DFT results

When C₆H₁₃NO₄ (P2/c) is calculated with r2SCAN+rVV10 shifted to the HSE06 gap, the photon energy hν at the 1 per micron onset of direct absorption is 5.40 eV, the calculated E_onset − Eg is 0.44 eV, the photon energy hν at the 10 per micron onset of direct absorption is 6.62 eV, the 589 nm absorption coefficient due to k-conserving transitions is 0.00 per μm and the ideal solar cell efficiency for a 0.5 μm thick absorber with direct absorption only is 0.0 %.
We ran r²SCAN on HfTaAu (P4/nmm) and found that its V/N is 18.8 Å³/atom.
In experiments on LaBO3 (Pnma), the refractive index is 1.856 (at 589 nm, middle principal value). When H-lanthanum borate (P2₁/m) is calculated with r2SCAN shifted to the HSE06 gap, the long-wavelength limit of the optical refractive index n∞ is 1.80, the clamped-ion dielectric permittivity ε(∞) is 3.23, the refractive index n (λ = 589 nm) is 1.82, the Δn (long-wavelength limit) is 0.111, the birefringence at a wavelength of 589 nm is 0.116 and the Abbe number is 59.
Measurements on Nb3Al2N (P4132) find a density of 6.61 g/cm³ (cubic, X-ray density from lattice parameter). We ran r²SCAN on Nb3Al2N (P4132) and found that its modulus of elasticity in shear is 122 GPa, its elastic modulus is 307 GPa, its negative ratio of transverse to axial strain is 0.25, its density is 6.61 g/cm³, its bulk modulus under hydrostatic loading is 208 GPa and its AU is 0.04.
We ran r²SCAN on Mg₂RhIn (P4/mmm) and found that its NN Mg–Rh separation is 2.68 Å and its NN Mg–In separation is 3.12 Å.
When Ti₃SnC (Cmcm) is calculated with r²SCAN, the V/N is 15.4 Å³/atom.
We ran r²SCAN on TiPdPtCu (F-43m) and found that its NN Pd–Cu separation is 2.65 Å, its NN Ti–Pd separation is 2.65 Å and its NN Ti–Pt separation is 2.65 Å.
When Pt₃In₈Ga (Pm3̄m) is calculated with r²SCAN, the real part of the dielectric constant at a wavelength of 633 nm is -3.6 and the ε2 at 633 nm is 20.
We ran r²SCAN on RbH₂BrF₈ (C2/m) and found that its mean Bader effective charge QB of Rb is 0.94 e, its mean Bader effective charge QB of H is 0.75 e, its mean Bader effective charge QB of Br is 2.42 e and its mean Bader effective charge QB of F is -0.61 e.
When KCaGeCl₅ (C2/c) is calculated with r2SCAN+rVV10, the electric field gradient Vzz at K is 1.43 ×10²¹ V/m², the asymmetry parameter of the electric field gradient at K is 0.13, the absolute value of the nuclear quadrupole coupling constant of potassium is 2.08 MHz, the highest K NQR frequency is 1.04 MHz, the electric field gradient Vzz at Ca is 2.26 ×10²¹ V/m² and the asymmetry parameter of the electric field gradient at Ca is 0.49.
We ran r²SCAN on SnGe₄O₉ (C2) and found that its occupation n_5s per Sn atom is 1.8, its occupied Sn 5s band center relative to the valence band maximum is -3.15 eV, its occupation n_5p per Sn atom is 0.9, its occupied Sn 5p band center relative to the valence band maximum is -3.30 eV, its occupation n_4s per Ge atom is 0.6 and its occupied Ge 4s band center relative to the valence band maximum is -8.27 eV.
When RbLaF₄ (Pnma) is calculated with r²SCAN, the occupation n_4p per Rb atom is 6.0, the occupied Rb 4p band center relative to the valence band maximum is -6.65 eV, the occupation n_5d per La atom is 0.9, the occupied La 5d band center relative to the valence band maximum is -1.86 eV, the occupation n_4f per La atom is 0.2 and the occupied La 4f band center relative to the valence band maximum is -1.13 eV.
We ran r2SCAN+rVV10 on C₉H₁₃ClNO₂P (P1̄) and found that its C44 is 8.5 GPa, its C55 is 5.5 GPa, its C66 is 4.4 GPa, its C14 is 0.2 GPa, its C15 is 0.2 GPa and its C16 is -1.3 GPa.
When MgRh3Zn2 (P4/mmm) is calculated with r²SCAN, the enthalpy of formation is -0.45 eV/atom.
We ran r2SCAN+rVV10 on PdC10N2H10Cl4 (C2/m) and found that its me* (9° from [001]) is 1.9 mₑ, its electron effective mass along b is 5.0 mₑ and its effective electron mass at 9° to the a* axis is 6.3 mₑ.
We ran r²SCAN on Mg₂InGa₄ (P1) and found that its DOS at EF is 0.29 per eV per atom.
We ran r2SCAN+rVV10 on K3Po2S (P-62m) and found that its volume-specific absorption cross-section σ_abs/V of a small sphere in H₂O (400–700 nm) is 27 μm²/μm³ and its volume-specific absorption cross-section σ_abs/V of a small sphere in H₂O (700–1350 nm) is 0.86 μm²/μm³.
We ran r²SCAN on Hf₃PN₆ (Cmc2₁) and found that its average volume of hafnium atoms by Bader partitioning is 10.4 Å^3, its average volume of phosphorus atoms by Bader partitioning is 3.5 Å^3 and its average volume of nitrogen atoms by Bader partitioning is 13.1 Å^3.
We ran r²SCAN on ScTiGa (P4/nmm) and found that its occupation n_4p per Ga atom is 2.8 and its EF-referenced center of mass of the occupied Ga 4p partial DOS is -1.70 eV.
When LaYCu₂GeSi (P3m1) is calculated with r²SCAN, the C11 is 193 GPa, the C12 is 50.3 GPa, the C13 is 61.1 GPa, the C33 is 115 GPa, the C44 is 58.2 GPa and the C14 is 7.2 GPa.
We ran r2SCAN shifted to the HSE06 gap on Nb₂Rh₂InSb (I4̄2d) and found that its refractive index for 589 nm light polarised normal to the c axis is 6.41 and its c-axis refractive index at 589 nm is 6.24.
When V₅Co (Cmmm) is calculated with r²SCAN, the Curie temperature is 180 K, the mean-field transition temperature TMF is 248 K, the Curie–Weiss temperature is 151 K and the energy span of the magnon dispersion is 221 meV.
We ran r2SCAN+U+rVV10 shifted to the HSE06 gap on Cs₃Cr₂Br₉ (P6₃/mmc) and found that its long-wavelength limit of the optical refractive index n∞ is 1.93, its clamped-ion dielectric permittivity ε(∞) is 3.71, its refractive index n (λ = 589 nm) is 2.01, its Δn (long-wavelength limit) is 0.020, its birefringence at a wavelength of 589 nm is 0.026 and its Abbe number is 13.
When La₄NSeS₂ (P2/m) is calculated with r²SCAN, the mean Bader effective charge QB of La is 1.59 e, the mean Bader effective charge QB of N is -1.89 e, the mean Bader effective charge QB of Se is -1.44 e and the mean Bader effective charge QB of S is -1.52 e.